Calculated properties

PBE0-D3(BJ)/SMD//B3LYP-D4 run on Si-C cleavage by F⁻(aq) in Si(OH)3-CH2SiH3 (cluster model for SiC or SiCO), 1 M etchant, 4 more waters treated explicitly, associative channel (remark: this method missed its lab check) finished: complexation free energy at 25 °C (reactant complex minus separated reactants) = 9.9 kJ/mol, Gibbs free energy change at 25 °C from the separated reactants to transition state 1 (Si-F bond-forming step) = 55.0 kJ/mol, free energy ΔG of the reaction intermediate referenced to infinitely separated reactants (adduct, 25 °C) = 39.3 kJ/mol, Gibbs free energy change ΔG on going from the separated reactants to the second TS (Si–C scission and hydrogen transfer) at 25 °C = 135.6 kJ/mol, free energy of the product complex with respect to the isolated reactants at 25 °C = -61.5 kJ/mol
LC-ωPBE-D3(BJ)/SMD//B3LYP-D4 run on the aqueous cleavage of the Ge-Cl bond of Ge(OH)3-Cl by acid hydrolysis with H3O⁺, 3 further explicit waters, etchant at 1 mol/L, associative path (remark: this method missed its lab check; probably too high, as the hydronium must stay beside the bond) finished: ΔG‡ at 25 °C (maximum rise in G from the reactants or any prior minimum) = 82.7 kJ/mol, decadic logarithm of the Eyring–Polanyi rate per bond in s⁻¹ at 25 °C with etchant at 1 mol dm⁻³ = -1.7
HSE06 hybrid DFT run on N on O's site in amorphous InGaZnO4, at an O site originally bonded to Zn at 1.91 Å, In at 2.09 Å, In at 2.18 Å, In at 2.27 Å, Fermi level at the conduction band minimum, against ½N2 and ½O2 (remark: a learned potential made the glass; not checked against measurements, and a related check on crystals missed; a single hole may be bound too weakly; one site in one model) finished: formation energy in charge state 0 = 4.86 eV
RPBE on rescaled r²SCAN geometries run on cubic cobalt disilicide [Fm-3m, #225], isolated 2.45 nm thick (111) slab, 24 atomic layers thick, Si surface and Co subsurface layers on each side, 0.77 Å apart before relaxation (remark: this method missed its lab check on elements' work functions) finished: work function = 5.00 eV
r²SCAN+rVV10//rev-vdW-DF2 run on MoO(CH3)Cl2* → MoOCl2* + CH3* on Mo(110) (remark: the same calculation in rev-vdW-DF2 missed its lab check; a bond is so stretched that an adsorbate may be little more than its pieces; the barrier may be far too high, as the path may not begin at the reactant's lowest pose; further bonds break past the saddle) finished: barrier height from the adsorbed reactant to the transition state = 0.28 eV
dielectric-dependent r²SCAN hybrid on r²SCAN geometries run on GaN [P63mc], threading edge (a-type) dislocation, Burgers vector 1/3⟨11-20⟩, line along [0001], glide plane (1-100), core structure: 8 ring, dipole array with cores 18 Å apart (remark: the same calculation in HSE06 missed its lab check) finished: HOMO position above bulk Ev, bulk bandgap 3.7 eV = 0.48 eV, lowest empty electronic level referenced to the bulk Ev (Eg,bulk = 3.7 eV) = 3.32 eV
ωB97X-D3(BJ) run on the gas-phase ligand exchange MoOCl3 + SiH2I2 → MoOCl2I + SiH2ClI finished: entropy of reaction at 298 K and 1 bar = 1.7 J/(mol K), zero-point energy correction to the reaction enthalpy = 1.0 kJ/mol
scalar-relativistic Hartree-Fock run on an isolated pair of neutral He and B atoms, lowest electronic state found, spin-unrestricted (remark: unlike r2SCAN's) finished: number of excess majority-spin electrons at a distance of 0.125 Å = 3, number of excess majority-spin electrons at a distance of 0.25 Å = 3, number of excess majority-spin electrons at a distance of 1 Å = 3, number of excess majority-spin electrons at a distance of 1.1 Å = 3
r²SCAN-D4//ωB97X-D3(BJ) run on gas-phase dissociative electron attachment e⁻ + GeMe(SiH3) → Ge(SiH3) + CH3⁻ (remark: not checked against measurements) finished: reaction threshold energy from thermochemistry at 0 K = 2.59 eV
r²SCAN+rVV10 run on Si3N4 (amorphous), one Kr atom, at the diffusion-path bottleneck for a single cell, surrounding ring of 5 Si and 5 N, nearest atom of the undisturbed glass 1.85 Å from the centre, closest gas–glass pair Kr–Si at 2.23 Å (remark: not checked against measurements; a learned potential made the glass; bonds of the glass change; a lower path may be missing) finished: permeation activation energy EP (maximum along the most favorable pathway through the glass, measured from the free gas) = 10.61 eV, activation energy for diffusion, from the most stable site to the top of the easiest path through the glass = 7.03 eV, zero-point contribution to the permeation barrier = 0.04 eV
rev-vdW-DF2 run on In on Sn's site beside a vacancy of S in free-standing monolayer 1T-SnS2 (remark: such values missed their lab check) finished: charge-state transition level (1+/0) referenced to the VBM = 1.09 eV, charge-state transition level (1+/0) under the CBM = 0.40 eV, (+1/0) transition level referenced to vacuum = -5.86 eV, charge-state transition level (0/1−) referenced to the VBM = 1.43 eV, charge-state transition level (0/1−) under the CBM = 0.05 eV, (0/-1) transition level referenced to vacuum = -5.51 eV
scalar-relativistic r²SCAN run on pair of neutral F and Lu atoms in vacuum, lowest electronic state found, classical scattering, repulsive part of the potential, vs. center-of-mass energy (remark: not checked against measurements) finished: cross section for momentum transfer at an energy of 100 eV = 2.87 Å², cross section for momentum transfer at an energy of 300 eV = 1.78 Å², cross section for momentum transfer at an energy of 1000 eV = 0.948 Å², cross section for momentum transfer at an energy of 3000 eV = 0.468 Å²
r²SCAN+rVV10 run on bare TiN(100), full inhibitor layer of butanal (bound by butanal → C4H7O* + ½ H2), 1.78 nm² cell, 5.6 molecules per nm² finished: work function = 3.60 eV
HSE06 hybrid DFT run on β-gallia, missing O atom (V_O), O site with Ga coordination number 3 and average bond distance 1.91 Å, supercell moment 1 μB for charge +1, 0 μB for charge 0, metastable atomic arrangement for charge 0 (remark: one charge is never the lowest (negative U); such energies were too low in their lab check) finished: Eem for electron capture at q = +1 (vertical, if radiative) = 0.23 eV, vertical photoionization energy for electron emission from charge state 0 = 2.81 eV
r²SCAN + spin-orbit coupling run on Os [P63/mmc] (remark: not checked against measurements) finished: ħ²ω_p² (Drude, E ∥ a) = 58.0 eV², (ħω_p,c)² = 83.3 eV²
r2SCAN meta-GGA run on cubic nickel monoaluminide [Pm-3m, #221], isolated 0.72 nm thick (100) slab, 5 atomic layers, Al-terminated on both sides, ordered N adlayer of 6.1 atoms/nm² on the top surface, T = 300 K, transport along [011] (remark: not checked against measurements) finished: width-normalised ballistic conductance for a chemical potential shift of -0.2 eV = 7.96 G₀/nm, width-normalised ballistic conductance for a chemical potential shift of -0.1 eV = 7.26 G₀/nm, width-normalised ballistic conductance for a chemical potential shift of +0.1 eV = 7.57 G₀/nm, width-normalised ballistic conductance for a chemical potential shift of +0.2 eV = 7.74 G₀/nm
DLPNO-CCSD(T)/CBS//B3LYP-D4 plus ωB97M-V/SMD solvation run on H2O + Si(GeH3)3(SiH2OH) reaction yielding SiH2(OH)2 + SiH(GeH3)3 in water, pure water as a continuum only, non-dissociated solutes at 1 mol/L (remark: checked against only a few measurements) finished: Gibbs free energy of reaction at 25 °C = -98.3 kJ/mol
HSE06//r²SCAN+rVV10 run on hydroxyl-terminated anatase TiO2(001) (4.7 μ1-OH nm⁻²) after HCl adsorption at 1.6 nm⁻², reaction HCl(g) → HCl(surface, split or whole), 1.28 nm² supercell (remark: not checked against measurements) finished: average reaction energy from zero to this coverage = -0.73 eV, average reaction energy from 0.8 per nm² to this coverage = -0.82 eV
LAK on r²SCAN geometries run on amorphous InGaZnO_x (In/Ga/Zn molar ratio 1/2/1), O atom (bonded to 1 In, 1 Ga and 1 Zn; 2.98 Å from the defect) at an O vacancy (charge 0; the missing O was bonded to 2 Ga and 1 Zn; nearest metals Zn at 1.6 Å, Ga at 1.6 Å, Ga at 1.6 Å, Ga at 3.1 Å and Ga at 3.3 Å) (remark: such values missed their lab check; a learned potential made the glass) finished: ¹⁷O QCC (C_Q) = 5.02 MHz
r²SCAN+rVV10 run on polar o-HfO2 with 6.25% of the cations replaced by Ce, (111) epitaxial film, 0% biaxial strain, alloy modeled by one Hf30Ce2O64 SQS finished: average Born effective charge of Ce = 5.46 e, average Born effective charge of Hf = 5.24 e, average Born effective charge of O = -2.63 e
HSE06 on r²SCAN geometries run on amorphous InGaZnO_x (In/Ga/Zn molar ratio 1/4/1), Ga atom (bonded to 4 O; 3.67 Å from the defect) at an O vacancy (charge +2; the missing O was bonded to 1 In and 2 Ga; nearest metals Ga at 1.7 Å, Ga at 2.1 Å, In at 2.8 Å, Zn at 3.0 Å and Ga at 3.4 Å) (remark: such values missed their lab check; a learned potential made the glass) finished: ⁷¹Ga NMR quadrupolar coupling parameter C_Q = -11.8 MHz
scalar-relativistic r²SCAN run on pair of neutral Ca and Co atoms in vacuum, lowest-energy state found, classical scattering from the repulsive branch, Co incident on Ca at rest, as a function of laboratory energy (remark: not checked against measurements) finished: nuclear stopping cross section at 247 eV = 347 eV Å², nuclear stopping cross section at 741 eV = 642 eV Å², nuclear stopping cross section at 2470 eV = 1170 eV Å², nuclear stopping cross section at 7411 eV = 1730 eV Å²
r2SCAN meta-GGA run on orthorhombic scandium monogermanide [Cmcm, #63] (remark: not checked against measurements) finished: combined area of the spin-up and spin-down Fermi surfaces = 19.3 Å⁻², average Fermi velocity = 5.14 ×10⁵ m/s, DOS at EF = 0.470 states/(eV atom)
ωB97M-V//ωB97X-D3(BJ) run on electron-induced heterolysis Bi(SH)3 → Bi(SH)2⁺ + SH⁻ in the gas phase (remark: not checked against measurements) finished: reaction threshold energy from thermochemistry at 0 K = 7.36 eV